Simulation summary

Q: What does scalar-relativistic MP2 give for a pair of neutral Ti and Ir atoms in vacuum (lowest-energy state found, zero impact parameter, as a function of c.m. collision energy) (remark: not checked against measurements)?
A: The minimum approach distance at an energy of 300 eV is 0.844 Å, the minimum approach distance at an energy of 1000 eV is 0.632 Å and the minimum approach distance at an energy of 3000 eV is 0.4519 Å.

Task: estimate the scalar-relativistic PBE0 result for a pair of neutral Hf and W atoms in vacuum (lowest-energy state found, zero impact parameter, as a function of c.m. collision energy) (remark: not checked against measurements).
Answer: minimum approach distance at an energy of 300 eV 0.970 Å, minimum approach distance at an energy of 1000 eV 0.750 Å and minimum approach distance at an energy of 3000 eV 0.573 Å

Q: What does scalar-relativistic r²SCAN give for a pair of neutral Nb and Os atoms in vacuum (lowest-energy state found, zero impact parameter, as a function of c.m. collision energy) (remark: not checked against measurements; lacks spin-orbit coupling, which matters here)?
A: The minimum approach distance at an energy of 1 eV is 1.640 Å, the minimum approach distance at an energy of 3 eV is 1.600 Å, the minimum approach distance at an energy of 10 eV is 1.506 Å, the minimum approach distance at an energy of 30 eV is 1.361 Å and the minimum approach distance at an energy of 100 eV is 1.153 Å.

Task: estimate the scalar-relativistic PBE0 result for a pair of neutral V and As atoms in vacuum (lowest-energy state found, zero impact parameter, as a function of c.m. collision energy) (remark: not checked against measurements).
Answer: minimum approach distance at an energy of 1000 eV 0.537 Å and minimum approach distance at an energy of 3000 eV 0.3775 Å

Task: estimate the scalar-relativistic r²SCAN result for an isolated pair of neutral Kr and Au atoms (lowest electronic state found, head-on collision, by centre-of-mass energy) (remark: not checked against measurements).
Answer: minimum approach distance at an energy of 1000 eV 0.707 Å and minimum approach distance at an energy of 3000 eV 0.517 Å

Q: What does scalar-relativistic MP2 give for a pair of neutral In and Bi atoms in vacuum (lowest-energy state found, zero impact parameter, as a function of c.m. collision energy) (remark: not checked against measurements; lacks spin-orbit coupling, which matters here)?
A: The minimum approach distance at an energy of 1 eV is 2.151 Å, the minimum approach distance at an energy of 3 eV is 2.018 Å, the minimum approach distance at an energy of 10 eV is 1.801 Å, the minimum approach distance at an energy of 30 eV is 1.561 Å and the minimum approach distance at an energy of 100 eV is 1.285 Å.

Task: estimate the scalar-relativistic MP2 result for an isolated neutral Zr–Zr atom pair (lowest-energy state found, zero impact parameter, as a function of c.m. collision energy) (remark: not checked against measurements).
Answer: minimum approach distance at an energy of 30 eV 1.390 Å, minimum approach distance at an energy of 100 eV 1.145 Å, minimum approach distance at an energy of 300 eV 0.907 Å and minimum approach distance at an energy of 1000 eV 0.652 Å

Task: estimate the scalar-relativistic ωB97M-V result for a pair of neutral Mn and Sr atoms in vacuum (lowest-energy state found, zero impact parameter, as a function of c.m. collision energy) (remark: not checked against measurements).
Answer: minimum approach distance at an energy of 1000 eV 0.579 Å and minimum approach distance at an energy of 3000 eV 0.3995 Å

Task: estimate the scalar-relativistic LDA result for an isolated pair of neutral He and Al atoms (lowest electronic state found, head-on collision, by centre-of-mass energy) (remark: not checked against measurements).
Answer: minimum approach distance at an energy of 1 eV 1.601 Å, minimum approach distance at an energy of 3 eV 1.285 Å, minimum approach distance at an energy of 10 eV 0.995 Å, minimum approach distance at an energy of 30 eV 0.760 Å, minimum approach distance at an energy of 100 eV 0.512 Å and minimum approach distance at an energy of 300 eV 0.3005 Å

Q: What does scalar-relativistic MP2 give for a pair of neutral Mg and Cl atoms in vacuum (lowest-energy state found, zero impact parameter, as a function of c.m. collision energy) (remark: not checked against measurements)?
A: The minimum approach distance at an energy of 1000 eV is 0.3994 Å and the minimum approach distance at an energy of 3000 eV is 0.2417 Å.

Task: estimate the scalar-relativistic Hartree-Fock result for a pair of neutral V and Ga atoms in vacuum (lowest-energy state found, zero impact parameter, as a function of c.m. collision energy) (remark: not checked against measurements).
Answer: minimum approach distance at an energy of 1 eV 2.184 Å, minimum approach distance at an energy of 3 eV 1.909 Å, minimum approach distance at an energy of 10 eV 1.589 Å, minimum approach distance at an energy of 30 eV 1.296 Å, minimum approach distance at an energy of 100 eV 1.002 Å and minimum approach distance at an energy of 300 eV 0.748 Å

Q: What does scalar-relativistic Hartree-Fock give for a pair of neutral Ir and Tl atoms in vacuum (lowest-energy state found, zero impact parameter, as a function of c.m. collision energy) (remark: not checked against measurements; lacks spin-orbit coupling, which matters here)?
A: The minimum approach distance at an energy of 1 eV is 2.243 Å, the minimum approach distance at an energy of 3 eV is 2.112 Å, the minimum approach distance at an energy of 10 eV is 1.860 Å, the minimum approach distance at an energy of 30 eV is 1.603 Å and the minimum approach distance at an energy of 100 eV is 1.305 Å.

Task: estimate the scalar-relativistic Hartree-Fock result for a pair of neutral Br and Xe atoms in vacuum (lowest-energy state found, zero impact parameter, as a function of c.m. collision energy) (remark: not checked against measurements).
Answer: minimum approach distance at an energy of 1 eV 2.697 Å, minimum approach distance at an energy of 3 eV 2.327 Å, minimum approach distance at an energy of 10 eV 1.941 Å, minimum approach distance at an energy of 30 eV 1.594 Å, minimum approach distance at an energy of 100 eV 1.246 Å and minimum approach distance at an energy of 300 eV 0.950 Å

Task: estimate the scalar-relativistic ωB97M-V result for a pair of neutral N and Ar atoms in vacuum (lowest-energy state found, zero impact parameter, as a function of c.m. collision energy) (remark: not checked against measurements).
Answer: minimum approach distance at an energy of 1000 eV 0.329 Å and minimum approach distance at an energy of 3000 eV 0.1979 Å

Q: What does scalar-relativistic r²SCAN give for a pair of neutral Zn and Sb atoms in vacuum (lowest-energy state found, zero impact parameter, as a function of c.m. collision energy) (remark: not checked against measurements)?
A: The minimum approach distance at an energy of 1000 eV is 0.636 Å and the minimum approach distance at an energy of 3000 eV is 0.4572 Å.

Q: What does scalar-relativistic ωB97M-V give for a pair of neutral Rb and Bi atoms in vacuum (lowest-energy state found, zero impact parameter, as a function of c.m. collision energy) (remark: not checked against measurements)?
A: The minimum approach distance at an energy of 300 eV is 0.992 Å, the minimum approach distance at an energy of 1000 eV is 0.733 Å and the minimum approach distance at an energy of 3000 eV is 0.530 Å.

Task: estimate the scalar-relativistic r²SCAN result for a pair of neutral C and Ar atoms in vacuum (lowest-energy state found, zero impact parameter, as a function of c.m. collision energy) (remark: not checked against measurements).
Answer: minimum approach distance at an energy of 1 eV 1.712 Å, minimum approach distance at an energy of 3 eV 1.460 Å, minimum approach distance at an energy of 10 eV 1.195 Å, minimum approach distance at an energy of 30 eV 0.975 Å, minimum approach distance at an energy of 100 eV 0.742 Å and minimum approach distance at an energy of 300 eV 0.510 Å

Task: estimate the scalar-relativistic MP2 result for a pair of neutral Fe and W atoms in vacuum (lowest-energy state found, zero impact parameter, as a function of c.m. collision energy) (remark: not checked against measurements; lacks spin-orbit coupling, which matters here; far from CCSD(T), as second order isn't enough).
Answer: minimum approach distance at an energy of 3 eV 1.400 Å, minimum approach distance at an energy of 10 eV 1.332 Å and minimum approach distance at an energy of 30 eV 1.218 Å

Task: estimate the scalar-relativistic Hartree-Fock result for an isolated pair of neutral Mg and As atoms (lowest electronic state found, head-on collision, by centre-of-mass energy) (remark: not checked against measurements).
Answer: minimum approach distance at an energy of 1 eV 2.130 Å, minimum approach distance at an energy of 3 eV 1.913 Å, minimum approach distance at an energy of 10 eV 1.577 Å, minimum approach distance at an energy of 30 eV 1.223 Å, minimum approach distance at an energy of 100 eV 0.908 Å and minimum approach distance at an energy of 300 eV 0.687 Å

Task: estimate the scalar-relativistic PBE0 result for a pair of neutral Pd and La atoms in vacuum (lowest-energy state found, zero impact parameter, as a function of c.m. collision energy) (remark: not checked against measurements).
Answer: minimum approach distance at an energy of 1 eV 1.832 Å, minimum approach distance at an energy of 3 eV 1.764 Å, minimum approach distance at an energy of 10 eV 1.625 Å, minimum approach distance at an energy of 30 eV 1.436 Å, minimum approach distance at an energy of 100 eV 1.195 Å and minimum approach distance at an energy of 300 eV 0.972 Å

Q: What does scalar-relativistic PBE0 give for an isolated pair of neutral Ca and Mn atoms (lowest electronic state found, head-on collision, by centre-of-mass energy) (remark: not checked against measurements)?
A: The minimum approach distance at an energy of 1000 eV is 0.4935 Å and the minimum approach distance at an energy of 3000 eV is 0.3301 Å.

Task: estimate the scalar-relativistic PBE0 result for a pair of neutral Li and Ta atoms in vacuum (lowest-energy state found, zero impact parameter, as a function of c.m. collision energy) (remark: not checked against measurements).
Answer: minimum approach distance at an energy of 300 eV 0.531 Å, minimum approach distance at an energy of 1000 eV 0.347 Å and minimum approach distance at an energy of 3000 eV 0.2182 Å

Task: estimate the scalar-relativistic r²SCAN result for a pair of neutral Sr and Pt atoms in vacuum (lowest-energy state found, zero impact parameter, as a function of c.m. collision energy) (remark: not checked against measurements; lacks spin-orbit coupling, which matters here).
Answer: minimum approach distance at an energy of 1 eV 1.815 Å, minimum approach distance at an energy of 3 eV 1.751 Å, minimum approach distance at an energy of 10 eV 1.614 Å, minimum approach distance at an energy of 30 eV 1.426 Å and minimum approach distance at an energy of 100 eV 1.180 Å

Q: What does scalar-relativistic ωB97M-V give for a pair of neutral C and F atoms in vacuum (lowest-energy state found, zero impact parameter, as a function of c.m. collision energy) (remark: not checked against measurements)?
A: The minimum approach distance at an energy of 1000 eV is 0.2291 Å and the minimum approach distance at an energy of 3000 eV is 0.1255 Å.